Simulation summary

Calculations on La₈RhIn₃ (P6₃mc) with DFT-r2SCAN yield a La 5d contribution to N(E_F) in states per eV per La atom of 0.42, a La 4f contribution to N(E_F) in states per eV per La atom of 0.058, a Rh 4d contribution to N(E_F) in states per eV per Rh atom of 0.17, an In 5s contribution to N(E_F) in states per eV per In atom of 0.011 and an In 5p contribution to N(E_F) in states per eV per In atom of 0.20.
Calculations on Ni₄Sn (Imma) with DFT-r2SCAN yield a Ni 3d contribution to N(E_F) in states per eV per Ni atom of 0.92, a Sn 5s contribution to N(E_F) in states per eV per Sn atom of 0.047 and a Sn 5p contribution to N(E_F) in states per eV per Sn atom of 0.26.
With DFT-r2SCAN, we obtain for Nb₂V₃B₆ (Cmmm) a Nb 4d contribution to N(E_F) in states per eV per Nb atom of 0.39, a V 3d contribution to N(E_F) in states per eV per V atom of 0.83 and a B 2p contribution to N(E_F) in states per eV per B atom of 0.053.
With DFT-r2SCAN, we obtain for YbIrSb (Pnma) an Yb 5d contribution to N(E_F) in states per eV per Yb atom of 0.37, an Yb 4f contribution to N(E_F) in states per eV per Yb atom of 3.06, an Ir 5d contribution to N(E_F) in states per eV per Ir atom of 0.52, a Sb 5s contribution to N(E_F) in states per eV per Sb atom of 0.032 and a Sb 5p contribution to N(E_F) in states per eV per Sb atom of 0.33.
With DFT-r2SCAN, we obtain for RhPd₂Pt₂ (C2/m) a Rh 4d contribution to N(E_F) in states per eV per Rh atom of 1.48, a Pd 4d contribution to N(E_F) in states per eV per Pd atom of 0.95 and a Pt 5d contribution to N(E_F) in states per eV per Pt atom of 1.20.
Calculations on Ca₂Pt₃Si₅ (Ibam) with DFT-r2SCAN yield a Ca 3d contribution to N(E_F) in states per eV per Ca atom of 0.22, a Pt 5d contribution to N(E_F) in states per eV per Pt atom of 0.17 and a Si 3p contribution to N(E_F) in states per eV per Si atom of 0.25.
Calculations on MgRh5In4 (P4/mmm) with DFT-r2SCAN yield a Rh 4d contribution to N(E_F) in states per eV per Rh atom of 0.31, an In 5s contribution to N(E_F) in states per eV per In atom of 0.011 and an In 5p contribution to N(E_F) in states per eV per In atom of 0.14.
Calculations on ZrAu₉ (C2/m) with DFT-r2SCAN yield a Zr 4d contribution to N(E_F) in states per eV per Zr atom of 1.07 and an Au 5d contribution to N(E_F) in states per eV per Au atom of 0.091.
Calculations on PdNb₃S₆ (P6₃22) with DFT-r2SCAN yield a Pd 4d contribution to N(E_F) in states per eV per Pd atom of 1.36, a Nb 4d contribution to N(E_F) in states per eV per Nb atom of 1.11 and a S 3p contribution to N(E_F) in states per eV per S atom of 0.33.
Calculations on YMn₄P₂ (P4₂/mnm) with DFT-r2SCAN yield an Y 4d contribution to N(E_F) in states per eV per Y atom of 0.51, a Mn 3d contribution to N(E_F) in states per eV per Mn atom of 0.81 and a P 3p contribution to N(E_F) in states per eV per P atom of 0.094.
Calculations on YScBiTe (R3m) with r²SCAN+rVV10 yield an Y 4d contribution to N(E_F) in states per eV per Y atom of 0.73, a Sc 3d contribution to N(E_F) in states per eV per Sc atom of 0.50, a Bi 6s contribution to N(E_F) in states per eV per Bi atom of 0.003, a Bi 6p contribution to N(E_F) in states per eV per Bi atom of 0.045, a Te 5s contribution to N(E_F) in states per eV per Te atom of 0.002 and a Te 5p contribution to N(E_F) in states per eV per Te atom of 0.034.
With DFT-r2SCAN, we obtain for Ni₂ZnAl₂ (P3̄m1) a Ni 3d contribution to N(E_F) in states per eV per Ni atom of 0.40, a Zn 3d contribution to N(E_F) in states per eV per Zn atom of 0.019 and an Al 3p contribution to N(E_F) in states per eV per Al atom of 0.35.
With DFT-r2SCAN, we obtain for Mg₅Rh₃ (I4/mmm) a Rh 4d contribution to N(E_F) in states per eV per Rh atom of 0.28.
Calculations on La₅ZnGa₄ (P4/mmm) with DFT-r2SCAN yield a La 5d contribution to N(E_F) in states per eV per La atom of 0.89, a La 4f contribution to N(E_F) in states per eV per La atom of 0.11, a Zn 3d contribution to N(E_F) in states per eV per Zn atom of 0.019, a Ga 4s contribution to N(E_F) in states per eV per Ga atom of 0.042 and a Ga 4p contribution to N(E_F) in states per eV per Ga atom of 0.44.
With DFT-r2SCAN, we obtain for CaFeRhC₂ (I4̄m2) a Ca 3d contribution to N(E_F) in states per eV per Ca atom of 0.14, a Fe 3d contribution to N(E_F) in states per eV per Fe atom of 0.60, a Rh 4d contribution to N(E_F) in states per eV per Rh atom of 0.20 and a C 2p contribution to N(E_F) in states per eV per C atom of 0.18.
Calculations on La₂Cu₅Al₅ (Pmmm) with DFT-r2SCAN yield a La 5d contribution to N(E_F) in states per eV per La atom of 0.57, a La 4f contribution to N(E_F) in states per eV per La atom of 0.071, a Cu 3d contribution to N(E_F) in states per eV per Cu atom of 0.073 and an Al 3p contribution to N(E_F) in states per eV per Al atom of 0.30.